DFT results

formula; case; functional; remark; isotropic ¹⁷O hyperfine coupling a [MHz]; axial ¹⁷O hyperfine coupling b (A∥ = a + 2b) [MHz]; quadrupole coupling eQVzz/h of ¹⁷O [MHz]; net spin on the atom (in its Voronoi cell) [electrons]
alpha-alumina; N-for-O substitution paired with a Mg-for-Al substitution (N_O–Mg_Al), charge -1, spin 1/2, about C1 symmetry, nucleus: O with 3 Al at 1.82 to 1.92 Å and 1 Mg at 1.97 Å, 2.88 Å from the atom with the most spin; PBEsol on HSE06 geometries; -; -6.86; -4.34; 2.32; 0.027
baddeleyite-type hafnium oxide; F-for-O substitution paired with a Ba-for-Hf substitution (F_O–Ba_Hf), charge 0, spin 1/2, on the O site with 3 Hf at a mean 2.08 Å, about C1 symmetry, nucleus: O with 3 Hf at 2.00 to 2.88 Å, 1 O at 2.04 Å and 1 Ba at 2.45 Å, 2.04 Å from the atom with the most spin; PBEsol on HSE06 geometries; this charge is never the stable one; -46.9; -65.1; -5.57; 0.400